DFT results

r2SCAN+rVV10//rev-vdW-DF2 gives the reaction Ir(cod)(Cp)* → Ir(cyclo[CCHCHCHCH])(cod)* + H* on Ir(211) precovered with 7.7 O per nm² (1.82 nm² cell, cod: 1,5-cyclooctadiene) (remark: the same calculation in rev-vdW-DF2 missed its lab check on clean surfaces' barriers; the barrier may be too low, as DFT didn't follow the whole path; the clean surface was searched harder than the layer; it binds differently on the clean surface; the clean surface's value is doubtful) a ΔΔE_TS (covered − clean, each vs. gas phase) of 1.57 eV.

RPBE//rev-vdW-DF2 predicts that ScBr$_{3}$* → ScBr$_{2}$* + Br* on Al/Sc-terminated Al$_{3}$Sc(111) with 8.6 preadsorbed CH$_{3}$ per nm² (1.16 nm² cell) (remark: the barrier may be too high, as the path starts above the reactants' lowest state; the saddle has no imaginary mode on a rigid slab; it binds differently on the clean surface) has a ΔΔE_TS (covered − clean, each vs. gas phase) of 3.11 eV.

RPBE//rev-vdW-DF2 predicts that Al(CH$_{3}$)$_{3}$* → Al(CH$_{3}$)$_{2}$* + CH$_{3}$* on the Al/Rh-terminated RhAl(110) surface with 15.8 preadsorbed Al atoms/nm² (1.01 nm² cell) (remark: the surface itself rearranges; the clean surface's value is doubtful) has a ΔΔE_TS (covered − clean, each vs. gas phase) of 0.16 eV.

rev-vdW-DF2 gives the reaction Ti(N(CH3)2)2Cl2* → Ti(CH3NCH2)(N(CH3)2)Cl2* + H* on Si-terminated C54-TiSi2(111) precovered with 3.7 N(CH3)2 per nm² (1.36 nm² cell) (remark: this method missed its lab check on clean surfaces' barriers; it binds differently on the clean surface) a ΔΔE_TS (covered − clean, each vs. gas phase) of 1.64 eV.

optB88-vdW//rev-vdW-DF2 gives the reaction SiH$_{3}$CH$_{3}$* → SiH$_{2}$CH$_{3}$* + H* on Si-terminated tetragonal MoSi$_{2}$(112) precovered with 2.4 (CH$_{3}$)$_{3}$CN per nm² (1.65 nm² cell) (remark: the same calculation in rev-vdW-DF2 missed its lab check on clean surfaces' barriers; the clean surface's cell may differ in width; it binds differently on the clean surface) a ΔΔE_TS (covered − clean, each vs. gas phase) of 0.80 eV.

r2SCAN+rVV10//rev-vdW-DF2 gives the reaction Ni(tmeda)Cl2* + Al* → Ni(tmeda)Cl* + AlCl* on Al/Ni-terminated NiAl(110) precovered with 12.2 Al per nm² (1.64 nm² cell, tmeda: tetramethylethylenediamine) (remark: the same calculation in rev-vdW-DF2 missed its lab check on clean surfaces' barriers; the surface itself rearranges; the clean surface was searched harder than the layer; the clean surface's cell may differ in width) a ΔΔE_TS (covered − clean, each vs. gas phase) of -0.89 eV.

RPBE//rev-vdW-DF2 predicts that the reaction Rh(acac)(cod)* → Rh(cyclo[CH2CH2CHCHCH2CHCHCH])(acac)* + H* on Rh(211) precovered with 4.5 Si per nm² (1.78 nm² cell, acac: acetylacetonate, cod: 1,5-cyclooctadiene) (remark: the clean surface was searched harder than the layer; it binds differently on the clean surface) has a ΔΔE_TS (covered − clean, each vs. gas phase) of 1.10 eV.

RPBE//rev-vdW-DF2 predicts that the reaction Ru(C2H5)Cp(CO)2* → Ru(C2H5)Cp(CO)* + CO* on Ru(10-15) precovered with 8.9 NH per nm² (1.69 nm² cell) (remark: it binds differently on the clean surface) has a ΔΔE_TS (covered − clean, each vs. gas phase) of 2.28 eV.

optB88-vdW//rev-vdW-DF2 predicts that the reaction SiH2SiH2* → 2 SiH2* on Si-terminated Mo3Si(110) precovered with 5.9 O per nm² (1.35 nm² cell) (remark: the same calculation in rev-vdW-DF2 missed its lab check on clean surfaces' barriers; the saddle has no imaginary mode on a rigid slab; the layer rearranges into a higher form than its reference, and a lower one may exist) has a ΔΔE_TS (covered − clean, each vs. gas phase) of -0.02 eV.

r2SCAN+rVV10//rev-vdW-DF2 predicts that the reaction H$_{2}$* → 2 H* on Al-terminated Al$_{3}$Ta(110) precovered with 15.8 Ta per nm² (1.4 nm² cell) (remark: the same calculation in rev-vdW-DF2 missed its lab check on clean surfaces' barriers; it binds differently on the clean surface) has a ΔΔE_TS (covered − clean, each vs. gas phase) of -1.43 eV.

RPBE//rev-vdW-DF2 gives the reaction Mo(C$_{6}$H$_{6}$)$_{2}$* → Mo(cyclo[CCHCHCHCHCH])(C$_{6}$H$_{6}$)* + H* on CO-precovered Mo(321), CO density 6.6 nm⁻² (1.67 nm² cell) (remark: it binds differently on the clean surface) a ΔΔE_TS (covered − clean, each vs. gas phase) of 2.90 eV.

optB88-vdW//rev-vdW-DF2 predicts that Ti(CH$_{3}$)Cl$_{3}$* dissociation to Ti(CH$_{3}$)Cl$_{2}$* + Cl* on the (110) face of Al-terminated Al$_{3}$Ti carrying 3.6 CH$_{3}$CH(CH$_{2}$)CH$_{3}$ per nm² (1.4 nm² cell) (remark: the same calculation in rev-vdW-DF2 missed its lab check on clean surfaces' barriers; the barrier may be too high, as the path starts above the reactants' lowest state; the clean surface was searched harder than the layer; DFT didn't follow the whole path; it binds differently on the clean surface) has a ΔΔE_TS (covered − clean, each vs. gas phase) of 2.01 eV.

optB88-vdW//rev-vdW-DF2 predicts that SiH$_{2}$I$_{2}$* dissociation to SiHI$_{2}$* + H* on the (111) face of Si-terminated CoSi$_{2}$ carrying 0.7 diisopropyl-diazabutadiene per nm² (1.49 nm² cell, iPr-dad: 1,4-diisopropyl-1,4-diazabutadiene) (remark: the same calculation in rev-vdW-DF2 missed its lab check on clean surfaces' barriers; the saddle is mainly another motion than the bond's breaking; the clean surface's cell may differ in width; the clean surface's value is doubtful) has a ΔΔE_TS (covered − clean, each vs. gas phase) of -0.12 eV.

r2SCAN+rVV10//rev-vdW-DF2 gives the reaction SiH3CH3* → CH3* + SiH3* on Si-terminated PtSi(011) (axes b < a < c) precovered with 5.1 F per nm² (1.58 nm² cell) (remark: the same calculation in rev-vdW-DF2 missed its lab check on clean surfaces' barriers; it binds differently on the clean surface) a ΔΔE_TS (covered − clean, each vs. gas phase) of 0.96 eV.

optB88-vdW//rev-vdW-DF2 predicts that the reaction Al(CH3)2Cl* → Al(CH3)Cl* + CH3* on Al-terminated θ-CuAl2(001) precovered with 2.2 dmap per nm² (1.83 nm² cell, dmap: 1-dimethylamino-2-propoxide) (remark: the same calculation in rev-vdW-DF2 missed its lab check on clean surfaces' barriers; the surface itself rearranges; the layer rearranges into a higher form than its reference, and a lower one may exist; getting through the layer probably has a higher barrier; it binds differently on the clean surface; the clean surface's cell may differ in width) has a ΔΔE_TS (covered − clean, each vs. gas phase) of 0.20 eV.

optB88-vdW//rev-vdW-DF2 gives SiH$_{3}$Cl* → SiH$_{2}$Cl* + H* on Cl-precovered, Si-terminated NiSi$_{2}$(111) (9.5 Cl/nm²) (1.15 nm² cell) (remark: the same calculation in rev-vdW-DF2 missed its lab check on clean surfaces' barriers; the surface itself rearranges; the layer rearranges into a higher form than its reference, and a lower one may exist; it binds differently on the clean surface) a ΔΔE_TS (covered − clean, each vs. gas phase) of 1.35 eV.

rev-vdW-DF2 predicts that the surface reaction Si$_{2}$Cl$_{6}$* → SiCl$_{2}$SiCl$_{3}$* + Cl* over NiSi(111) (Ni/Si termination) at an iPr-dad coverage of 0.6 per nm² (1.54 nm² cell, iPr-dad: 1,4-diisopropyl-1,4-diazabutadiene) (remark: this method missed its lab check on clean surfaces' barriers; the clean surface's cell may differ in width) has a ΔΔE_TS (covered − clean, each vs. gas phase) of 0.02 eV.

RPBE//rev-vdW-DF2 gives the reaction SiH3Cl* → SiH3* + Cl* on Si-terminated NbSi2(10-12) precovered with 7.8 CH3O per nm² (1.53 nm² cell) (remark: the saddle has no imaginary mode on a rigid slab; the surface itself rearranges; the layer rearranges into a higher form than its reference, and a lower one may exist; the barrier may be too low, as DFT didn't follow the whole path; it binds differently on the clean surface) a ΔΔE_TS (covered − clean, each vs. gas phase) of 3.04 eV.

r2SCAN+rVV10//rev-vdW-DF2 gives the reaction Si2H6* → 2 SiH3* on Co/Si-terminated CoSi(100) precovered with 2.6 acac per nm² (1.56 nm² cell, acac: acetylacetonate) (remark: the same calculation in rev-vdW-DF2 missed its lab check on clean surfaces' barriers; the barrier may be too high, as the path starts above the reactants' lowest state; the slab's lower magnetic state isn't used; the clean surface's cell may differ in width) a ΔΔE_TS (covered − clean, each vs. gas phase) of 2.60 eV.

r2SCAN+rVV10//rev-vdW-DF2 predicts that the reaction RuCl4* → RuCl3* + Cl* on Ru/Si-terminated CsCl-type RuSi(110) precovered with 6.2 Cl per nm² (0.97 nm² cell) (remark: the same calculation in rev-vdW-DF2 missed its lab check on clean surfaces' barriers; the saddle has no imaginary mode on a rigid slab; the surface itself rearranges; the layer rearranges into a higher form than its reference, and a lower one may exist; the search may have missed a lower arrangement of the layer; may be bound too weakly, as this method favours another spin) has a ΔΔE_TS (covered − clean, each vs. gas phase) of 2.22 eV.

optB88-vdW//rev-vdW-DF2 gives the splitting of surface-bound Al(CH$_{3}$)$_{2}$Cl into surface-bound Al(CH$_{3}$)$_{2}$ and Cl on the Al/Ir-terminated (110) face of IrAl already carrying 3.9 adsorbed aluminum atoms per square nanometer (1.02 nm² cell) (remark: the same calculation in rev-vdW-DF2 missed its lab check on clean surfaces' barriers; the clean surface's value is doubtful) a ΔΔE_TS (covered − clean, each vs. gas phase) of -0.13 eV.

rev-vdW-DF2 gives SiH$_{3}$N(CH$_{3}$)$_{2}$* → SiH$_{2}$N(CH$_{3}$)$_{2}$* + H* on W-precovered, Si-terminated tetragonal WSi$_{2}$(112) (18.5 W/nm²) (1.24 nm² cell) (remark: this method missed its lab check on clean surfaces' barriers; the saddle has no imaginary mode on a rigid slab; the layer is metastable; it binds differently on the clean surface) a ΔΔE_TS (covered − clean, each vs. gas phase) of -2.80 eV.